formula & space group & system & theory & remark & result \\
\hline
Mg at the Σ11 STGB (boundary plane (332), tilt axis [1-10]) in fcc Cu & - & 0.83 solute atoms per nm² & RPBE & the same calculation in r2SCAN missed its lab check & E_seg at the most stable site (reference: most stable site in bulk Cu, negative = bound) -0.41 eV \\
gaseous NiCl & - & name: nickel monochloride & binary-encounter-Bethe (BEB) theory on G0W0 levels//ωB97X-D3(BJ) & not checked against measurements; an electronic state is unsure & Maxwell-averaged electron ionisation rate coefficient ⟨σv⟩ at Te = 2 eV 2.9e-16 m³/s; Maxwell-averaged electron ionisation rate coefficient ⟨σv⟩ at Te = 3 eV 2e-15 m³/s; Maxwell-averaged electron ionisation rate coefficient ⟨σv⟩ at Te = 5 eV 1.1e-14 m³/s; Maxwell-averaged electron ionisation rate coefficient ⟨σv⟩ at Te = 10 eV 5.3e-14 m³/s \\
gaseous RhOF2 & - & name: difluorooxorhodium & binary-encounter-Bethe (BEB) theory on G0W0 levels//ωB97X-D3(BJ) & not checked against measurements & total EI cross section (12 eV) 0.0335 Å²; total EI cross section (15 eV) 0.434 Å²; total EI cross section (20 eV) 1.96 Å²; total EI cross section (30 eV) 4.59 Å²; total EI cross section (50 eV) 7.24 Å²; total EI cross section (70 eV) 8.27 Å² \\
zinc-blende InP & F-43m & W on In's site, net spin 2 μB at charge +1 and 1 μB at charge 0 & HSE06 hybrid DFT & such barriers missed their lab check, and real ones can be far lower & classical barrier to electron trapping by the defect in charge state +1, from configuration-coordinate curves 0.01 eV; Eb (Marcus), electron capture, q = +1 0.01 eV \\
elemental silicon-I & - & defect pair of a monovacancy and a lithium interstitial (V_Si–Li_i), charge +1, spin 1, about C3v symmetry, nucleus: Si with 4 Si at 2.35 to 2.36 Å, 5.78 Å from the atom with the most spin, mean of 6 alike & HSE06 hybrid DFT & the isotropic part lacks core polarization & smallest-magnitude principal value of the ²⁹Si hyperfine tensor -2.34 MHz; ²⁹Si principal hyperfine coupling constant (intermediate in magnitude) -2.47 MHz; ²⁹Si principal hyperfine coupling constant of largest magnitude -5.54 MHz \\
first transition state for oxidising the In-Sb bond of the cluster InCl2(H2O)-SbH2 (modelling InSb) with H2O2 in water & - & 3 further explicit waters, etchant at 1 mol/L, multistep oxidation; at this point: In-O forms and 2 H transfers & ωB97M-V/SMD//B3LYP-D4 & - & In-Sb Wiberg bond order (bond to the leaving group) 0.95; IAO charge on the central In atom 0.95 e; q_IAO(leaving Sb) 0.10 e; In-O WBO (bond being formed) 0.28 \\
exchange reaction SnH3(CH3)(g) + AlH3(g) → SnH4(g) + AlH2(CH3)(g) & - & - & transition-state theory with Eckart tunneling on CCSD(T)//ωB97X-D3(BJ) & not checked against measurements; its basis overbinds saddles with such heavy atoms, so the barrier is probably too low & decadic logarithm of the reaction rate constant in cm³ per molecule per second at 100 °C in the high-pressure limit -19.9; decadic logarithm of the reaction rate constant in cm³ per molecule per second at 200 °C in the high-pressure limit -18.4; decadic logarithm of the reaction rate constant in cm³ per molecule per second at 300 °C in the high-pressure limit -17.5; decadic logarithm of the reaction rate constant in cm³ per molecule per second at 400 °C in the high-pressure limit -16.8 \\
decomposition of surface-bound CH2C(O)CHCC to surface-bound CHC(O)CHCC and hydrogen adatom on Rh(100) & - & - & harmonic transition-state theory on r2SCAN+rVV10//rev-vdW-DF2 & the same calculation in rev-vdW-DF2 missed its lab check on barriers & log10(kf/s⁻¹) at 200 °C 4.3; log10(kf/s⁻¹) at 300 °C 6.0; log10(kf/s⁻¹) at 400 °C 7.1; common logarithm of the rate constant of the back reaction in s⁻¹ per site, at 300 °C and unit coverages 7.7 \\
hexagonal lanthanum(III) oxide & P-3m1, No. 164 & defect pair of a fluorine substitutional on oxygen and a zirconium substitutional on lanthanum (F_O–Zr_La), charge +1, spin 1/2, on the O site with 6 La at a mean 2.73 Å, about C1 symmetry, nucleus: La with 6 O at 2.32 to 2.66 Å and 1 F at 2.76 Å, 4.08 Å from the atom with the most spin & HSE06 hybrid DFT & hardly checked against measurements for such a metal; the isotropic part lacks core polarization & isotropic part of the ¹³⁹La hyperfine tensor 12.5 MHz; anisotropic ¹³⁹La hyperfine coupling constant b (A∥ = a + 2b) 0.82 MHz \\
amorphous gallium-zinc oxide (1:1 Ga:Zn) & - & Ga atom (neighbours O at 1.80, 1.85 and 1.87 Å; H at 1.57 Å; nearest metal Zn at 3.00 Å; 1.57 Å from the defect) at an O vacancy holding two H (charge 0; as two H on metals; the missing O was bonded to 2 Ga and 1 Zn; nearest metals Ga at 1.7 Å, Ga at 2.0 Å, Zn at 2.4 Å, Zn at 3.0 Å and Zn at 3.3 Å) & r2SCAN ΔSCF & not checked against measurements; a learned potential made the glass & ΔBE(Ga 2p) relative to the Ga mean in the defect-free film -0.59 eV \\
titanium disilicide & Cmcm, No. 63 & vacancy-mediated migration of zinc, on Si's site, paired with a vacancy of Si, axes a < c < b & optB86b-vdW on r2SCAN geometries & not checked against measurements; activation energies built on it missed their lab check & diffusion barrier along [100] 0.67 eV; upper estimate of the hopping barrier for two-dimensional migration within the (010) plane 0.68 eV; upper bound on the barrier to 3D long-range migration, Em 1.88 eV; highest saddle-point energy for solute jumps, relative to the most stable solute–vacancy pair 0.55 eV \\
Zn4SeS3 & P-43m & C on Se's site, an ordered alloy, with the pure elements as reservoirs & HSE06 hybrid DFT & not checked against measurements & defect formation energy at the valence band maximum (q = -1) 7.18 eV; defect formation energy at the valence band maximum (q = -2) 8.95 eV \\
one Cl atom replacing one O atom in amorphous In-Ga-Zn oxide (In:Ga:Zn atomic ratio 1:4:1) & - & at an O site originally bonded to Ga at 1.85 Å, Ga at 1.90 Å, Ga at 2.13 Å, Zn at 2.20 Å & DD-PBE0 & a learned potential made the glass; not checked against measurements; one site in one model & trap depth Ec − Et (+/-) 0.29 eV \\
Cl substituting for Si at the coincidence interface of B20 CoSi(001) with two sheets of graphene & - & one solute atom per 0.77 nm², matched at 4:15 surface cells, rotated by 15°, graphene strained by 0.8% and -3% & r2SCAN+rVV10 & not checked against measurements; an idealized interface, with no sites tried inside the graphene; r2SCAN probably overstates its magnetism; may not be fully relaxed; the host has moments that may be an artifact; the interface was relaxed in a higher electronic state & free-surface segregation energy from a substitutional site in bulk CoSi (negative if bound) (solute on the graphene fracture surface) -1.87 eV \\
rutile stannic oxide & P42/mnm, No. 136 & defect pair of a fluorine substitutional on oxygen and a zinc substitutional on tin (F_O–Zn_Sn), charge 0, spin 1/2, about Cs symmetry, nucleus: O with 2 Sn at 2.14 to 2.16 Å and 1 Zn at 2.30 Å, with the most spin & PBEsol on HSE06 geometries & - & isotropic part of the ¹⁷O hyperfine tensor -20.0 MHz; ¹⁷O dipolar hyperfine coupling T (A∥ = a_iso + 2T) -76.9 MHz; nuclear quadrupole coupling constant of ¹⁷O -5.03 MHz; spin density integrated over the atom's Voronoi cell 0.541 electrons \\
amorphous gallium-zinc oxide (2:1 Ga:Zn) & - & Ga atom (bonded to 4 O at 1.80 to 1.87 Å), defect-free, quenched sample 5 & HSE06 on r2SCAN geometries & such values missed their lab check; a learned potential made the glass & ⁷¹Ga NMR quadrupolar coupling parameter C_Q -14.8 MHz \\
[La(HO2)2(OH)(H2O)3] dissolved in water & - & roughly dodecahedral, singlet, ligand bound by 2 O and 2 OH, protonated at coordinated O ×2; ligand, in any protonation state: peroxide & ωB97M-V/SMD//B3LYP-D4 with 12 explicit outer waters & - & net intrinsic atomic orbital charge of the outer-sphere water molecules -0.14 e \\
cluster of 4 Au atoms on α-cristobalite SiO2(101) terminated by 2.4 OSi(CH3)3 and 2.4 OH groups per square nanometer & - & lowest form found, unreacted with the surface & GGA-PBEsol & the same calculation in r2SCAN+rVV10 missed its lab check; may include a change of the surface itself; an atom lies within the surface; a cluster changed between flat and heaped in this method; the flat form isn't level & Eb/n relative to isolated adatoms (positive = attractive) 1.72 eV; detachment energy of one atom to an isolated adatom 2.69 eV; formation energy per atom relative to the bulk metal 1.59 eV; Eb/n relative to isolated gas-phase atoms (positive = bound) 2.14 eV; energy to split into supported clusters of 2 and 2 atoms 0.32 eV \\
amorphous indium-gallium oxide (2:1 In:Ga) & - & In atom (neighbours O at 2.07, 2.09, 2.16, 2.23, 2.37 and 2.55 Å; nearest metal Ga at 3.20 Å; 3.06 Å from the defect) at interstitial H (charge +1; as a hydroxyl; nearest metals In at 2.5 Å, In at 2.5 Å, In at 2.8 Å, In at 3.0 Å and In at 3.1 Å) & HSE06 ΔSCF on r2SCAN geometries & not checked against measurements; a learned potential made the glass; without the cell's charged background, about 0.2 eV higher per unit of positive charge & ΔBE(In 3d) relative to the In mean in the defect-free film 0.35 eV \\
a Si dangling bond (backed by two Si and one Ge) near the interface of SiO2 on Si0.5Ge0.5(001) strained to Si & - & 0.8 Å into the Si0.5Ge0.5 from interface 2, total charge +1, reaction: Si-H + H on an anion → bare Si + H2 & HISS & one path at one site in one model; the H2 is bound to the site; the reactants have a lower arrangement; the same calculation in HSE06 missed its lab check & ETS − EIS 0.34 eV; reaction energy 0.01 eV \\
aluminium & Fm-3m, No. 225 & W solute & RPBE on r2SCAN geometries & the same calculation in r2SCAN missed its lab check on differences between solutes & Q_vac (equilibrium, from the most stable site) 2.90 eV \\
amorphous InGaZnO4 & - & reaction In-O + HF → In-F + H-O of one molecule with one In-O bond, at one 2.2 Å bond picked for a low transition state, with the attacked In bonded to 5 O, and the leaving O to 2 Zn and 2 In at angles of 103°, 104° and 105° to the bond & r2SCAN on r2SCAN+rVV10 geometries & the same calculation in r2SCAN+rVV10 missed its lab check on reaction energies; a learned potential made the glass; other bonds change too; the search is unsure in glasses with a metal; the molecule falls apart with no barrier; includes a lasting rearrangement of the glass & energy change on reaction, starting from the free gas and the gas-free glass (negative when favoured) -0.96 eV \\
Ru & P63/mmc & ordered alloy with Sb on 1 of 16 Ru sites, neutral Ru15Sb cell of symmetry P-6m2, in tension along [0001], other stresses relaxed & r2SCAN meta-GGA & run without spin, though a magnetic state lies lower at the highest stress & transverse strain along [2-1-10] at 10.9% tensile strain -2.0 %; transverse strain along [2-1-10] at 12.5% tensile strain -2.3 % \\
ferroelectric orthorhombic hafnium dioxide & - & defect pair of a lanthanum substitutional on hafnium and a hydrogen interstitial (La_Hf–H_i), charge -2, C1 symmetry, local vibrational mode: the 3rd highest of 3 & HSE06 at r2SCAN's lattice & - & harmonic wavenumber 1164 cm^-1 \\